Simulation summary

We ran ωB97M-V without VV10//ωB97X-D3(BJ) on gaseous AlBr3(py) (name: tribromo(pyridine)aluminium) (remark: not checked against measurements) and found that its α_iso (static, electronic) is 22.3 Å3. When gaseous W(CO)5(N2) (name: pentacarbonyl(dinitrogen)tungsten) is calculated with ωB97M-V without VV10//ωB97X-D3(BJ) (remark: not checked against measurements), the α_iso (static, electronic) is 22.0 Å3. We ran ωB97M-V without VV10//ωB97X-D3(BJ) on gaseous AsH2Et (name: ethylarsine) (remark: not checked against measurements) and found that its α_iso (static, electronic) is 8.93 Å3. When gaseous SnF4(OMe2) (name: (dimethyl ether)tetrafluorotin) is calculated with ωB97M-V without VV10//ωB97X-D3(BJ) (remark: not checked against measurements), the α_iso (static, electronic) is 9.64 Å3. When gaseous Ta(SH)3 (name: tris(sulfanyl)tantalum) is calculated with ωB97M-V without VV10//ωB97X-D3(BJ) (remark: not checked against measurements; a ground state's spin is unsure), the α_iso (static, electronic) is 16.8 Å3. When gaseous In(NCO)2 (name: bis(isocyanato)indium) is calculated with ωB97M-V without VV10//ωB97X-D3(BJ) (remark: not checked against measurements), the α_iso (static, electronic) is 13.0 Å3. We ran ωB97M-V without VV10//ωB97X-D3(BJ) on gaseous RuF3Cl (name: chlorotrifluororuthenium) (remark: not checked against measurements; a ground state's spin is unsure) and found that its α_iso (static, electronic) is 8.50 Å3. We ran ωB97M-V without VV10//ωB97X-D3(BJ) on gaseous P(O)H2 (name: dihydridooxophosphorus) (remark: not checked against measurements) and found that its α_iso (static, electronic) is 4.59 Å3.